Simulation summary

formula & space group & case & method & remark & result \\
\hline
zinc-doped tetragonal Hf0.5Zr0.5O2 (space group P42/nmc) with Zn on 9.38% of its cation sites and compensating vacancies on 4.69% of its O sites & - & stress-free, one quasi-random Zr15Hf14Zn3O61 cell & HSE06 on r2SCAN+rVV10 geometries & the same calculation in r2SCAN+rVV10 missed its lab check; the tetragonal cell is distorted, and is tetragonal only on average & relative energy (polar Pca2_1 phase = 0) -36.6 meV per formula unit \\
gas-phase reaction of TaF5 with CH3CH(CH3)OH to form Ta(CH3CH(CH3)O)F4 by proton transfer and HF elimination & - & - & ωB97X-D3(BJ) & - & Ta–O internuclear separation for the new bond in the first-listed product 1.83 Å; Mayer bond order of the first product's new tantalum–oxygen bond 1.23; Hirshfeld partial charge on the Ta atom of the first product 0.96 e; H–F internuclear separation for the new bond in the second-listed product 0.93 Å; MBO of the newly formed H–F bond in product 2 0.97 \\
single Au atom adsorbed on a free-standing 2H-MoS2 monolayer at +4% biaxial strain & - & - & rev-vdW-DF2 & not checked against measurements & ΔHf(q = 0) vs fcc Au 2.43 eV \\
Si(100)-(2×1)-H with singly H-terminated dimer atoms & - & reaction Si-H* + SiMe3(NMe2) → Si-NMe2* + SiHMe3 (ligand's swap with surface hydrogen), 1.18 nm² cell & r2SCAN+rVV10 & - & ZPE shift of the forward reaction barrier, from the adsorbed state -0.03 eV; ZPE(TS) − ZPE(separated reactants) -0.03 eV; zero-point energy correction to the adsorption energy before reaction 0.00 eV; difference in zero-point energy between the separated products and the separated reactants (products minus reactants) 0.02 eV \\
bare Mo(110) & - & reaction [C4H9S]* + Mo(NtBu)2(NMe2)2 → NMe2* + [C4H9S]Mo(NtBu)2(NMe2) (Mo(NtBu)2(NMe2)2 = bis(tert-butylimido)bis(dimethylamido)molybdenum) at a full inhibitor layer of butanethiol (bound by BuSH → C4H9S* + ½ H2; 5.9 per nm²), less one molecule per cell,, 1.54 nm² cell & optB88-vdW//r2SCAN+rVV10 & not checked against measurements; an inhibitor lifts off the surface, over an unknown barrier; from a constrained structure, not a true saddle & apparent activation energy relative to the separated reactants 5.09 eV \\
monoclinic HfO2, space group P21/c, doped with scandium (6.25% of cation sites) and containing 1.56% compensating oxygen vacancies & - & stress-free, one quasi-random Hf30Sc2O63 cell & DFT (PBEsol) & not checked against measurements & relative energy (polar Pca2_1 phase = 0) -60.6 meV per formula unit \\
alpha-Al2O3 & R-3c, rhombohedral & carbon–oxygen defect pair (C_Al–O_i), charge +2, C1 symmetry, atom: the defect's C, with 4 O as neighbours & DFT (r2SCAN) & - & Einstein frequency along the stiffest axis (all other atoms fixed) 1028 cm-1; Einstein wavenumber along the intermediate principal axis (all other atoms fixed) 962 cm-1; lowest vibrational wavenumber from the single-atom partial Hessian (all other atoms frozen) 905 cm-1 \\
hydroxylated monoclinic ZrO2(001), with 7.5 bridging OH per nm² & - & reaction O-H* + HfCp(NMe2)3 → O-Hf(C5H5)(NMe2)2* + HNMe2 (first ligand exchange), 1.07 nm² cell & transition-state theory on r2SCAN+rVV10 & this method missed its lab check on barriers; crowded by its periodic images & log10 of the rate constant (s⁻¹) for reaction from the adsorbed state at 100 °C 9.8; log10 of the rate constant (s⁻¹) for reaction from the adsorbed state at 200 °C 10.2; log10 of the rate constant (s⁻¹) for reaction from the adsorbed state at 300 °C 10.5; log10 of the rate constant (s⁻¹) for reaction from the adsorbed state at 400 °C 10.7 \\